Crystal & Space group & System & Functional & Remark & Isotropic hyperfine parameter a for zirconium-91 [MHz] \\
\hline
HfZrO4 & Pc & interstitial H next to interstitial H, polar orthorhombic phase, Hf and Zr in alternate (001) planes, charge -1, spin 1/2, about C1 symmetry, nucleus: Zr with 7 O at 2.06 to 2.33 Å and 1 H at 2.22 Å, 3.71 Å from the atom with the most spin & DD-PBE0 on HSE06 geometries & hardly checked against measurements for such a metal; this charge is never the stable one; much of the isotropic part may be the PAW potential's error; the isotropic part is numerically unsure by about 3 MHz; the orbital term is left out, and may be large; the isotropic part lacks core polarization & 14.4 \\
monoclinic zirconia & - & pair made of hydrogen in an interstitial position and fluorine in an interstitial position, charge -1, spin 1/2, about C1 symmetry, nucleus: Zr with 7 O at 2.06 to 2.28 Å, 3.34 Å from the atom with the most spin & DD-PBE0 on HSE06 geometries & hardly checked against measurements for such a metal; this charge is never the stable one; much of the isotropic part may be the PAW potential's error; the isotropic part is numerically unsure by about 3 MHz; the orbital term is left out, and may be large; the isotropic part lacks core polarization & 7.26 \\